Computed values

According to WC, VB$_4$ (Immm, No. 71) (on the lattice of NbB4) has an average DOS within approximately ±0.2 eV of the Fermi level of 0.384 states/eV per atom.
At the r2SCAN+rVV10 level, ZrPtSe$_2$Te$_2$ (P$\bar{3}$m1, No. 164) shows an average DOS within approximately ±0.2 eV of the Fermi level of 0.198 states/eV per atom.
According to r2SCAN, HfMoS$_3$Te (P3m1, No. 156) (on the lattice of HfZrS3Te) (remark: doubtful: the average over energy may be far from the value at the Fermi level itself, and can even change the other way) has an average DOS within approximately ±0.2 eV of the Fermi level of 0.589 states/eV per atom.
At the GFN1-xTB (tight binding) level, 1T-niobium disulfide (P$\bar{3}$m1, No. 164) (-1% uniaxial strain along [11-20]) shows an average DOS within approximately ±0.2 eV of the Fermi level of 1.094 states/eV per atom, an average Fermi velocity of 2.122 10⁵ m/s, a strain energy of 0.292 meV per atom and a uniaxial tensile stress (negative in compression) of -0.934 GPa.
According to HSE03, Ag$_5$Al$_2$ (I4/mmm, No. 139) (at 7.5 GPa) has an average DOS within approximately ±0.2 eV of the Fermi level of 0.207 states/eV per atom.
According to HSE06, L10 NiFe (P4/mmm) (+3.38% shear strain between [001] and [100]) has an average DOS within approximately ±0.2 eV of the Fermi level of 0.370 states/eV per atom, a spin polarisation in the vicinity of the Fermi level of -49.05 % and a largest on-site spin moment of 3.038 μ_B. In the lab, unstrained Fe0.5Ni0.5 (alloy, Fm-3m) shows an ordered moment of 2.54 μB (single crystal, for Fe, 300 K, disordered, neutron scattering).
At the PBEsol level, BaAu (Pnma, No. 62) (+0.75% uniaxial strain along [010]) shows an average DOS within approximately ±0.2 eV of the Fermi level of 0.624 states/eV per atom, a strain energy of 0.136 meV per atom and a uniaxial tensile stress (negative in compression) of 0.176 GPa.
At the r2SCAN level, TiCoPtZn (F$\bar{4}$3m, No. 216) (on the lattice of TiCoNiZn) shows an average DOS within approximately ±0.2 eV of the Fermi level of 0.298 states/eV per atom, an average Fermi velocity of 4.235 10⁵ m/s, a spin polarisation in the vicinity of the Fermi level of 87.68 %, a Hill shear modulus of 98.43 GPa, a Young's modulus (Voigt–Reuss–Hill average) of 267.9 GPa and a stiffness matrix element C11 of 381.7 GPa.
According to rMS-RPBEl, MoAs$_2$ (molybdenum diarsenide) (Cmc2$_1$, No. 36) (at 6 GPa) has an average DOS within approximately ±0.2 eV of the Fermi level of 0.165 states/eV per atom.
According to PBEsol, SrPd$_2$GaP (I4mm, No. 107) has an average DOS within approximately ±0.2 eV of the Fermi level of 0.588 states/eV per atom.
At the PBEsol level, Co$_4$PdPt (Cm, No. 8) (on the lattice of Co4PdNi) shows an average DOS within approximately ±0.2 eV of the Fermi level of 0.938 states/eV per atom, a spin polarisation in the vicinity of the Fermi level of -63.70 % and a largest on-site spin moment of 1.784 μ_B.
According to r2SCAN, CoPtNi3Al3 (Amm2) (+0.5% biaxial strain in the (010) plane) has an average DOS within approximately ±0.2 eV of the Fermi level of 0.589 states/eV per atom, a strain energy of 0.679 meV per atom and a mean in-plane stress (negative in compression) of 1.835 GPa.
According to LDA, TiZr$_2$SSe$_5$ (P3m1, No. 156) (on the lattice of TiPt2SSe5) has an average DOS within approximately ±0.2 eV of the Fermi level of 0.229 states/eV per atom.
At the rSCAN level, NbRuCo$_4$ (F$\bar{4}$3m, No. 216) (+1.5% biaxial strain in the (111) plane, other dimensions held) shows an average DOS within approximately ±0.2 eV of the Fermi level of 0.803 states/eV per atom, a spin polarisation in the vicinity of the Fermi level of -34.20 % and a largest on-site spin moment of 1.872 μ_B.
According to rVV10, TiVS$_3$Se (Pm, No. 6) has an average DOS within approximately ±0.2 eV of the Fermi level of 0.503 states/eV per atom, a spin polarisation in the vicinity of the Fermi level of 67.96 %, a Hill shear modulus of 25.50 GPa, a Young's modulus (Voigt–Reuss–Hill average) of 63.35 GPa, a largest on-site spin moment of 0.973 μ_B and a Hill-averaged Poisson ratio of 0.242.
At the PBEsol level, MnFe2Al3 (Cmmm) (on the lattice of MnFe2Ga3) shows an average DOS within approximately ±0.2 eV of the Fermi level of 0.695 states/eV per atom, a spin polarisation in the vicinity of the Fermi level of -53.34 % and a largest on-site spin moment of 2.292 μ_B.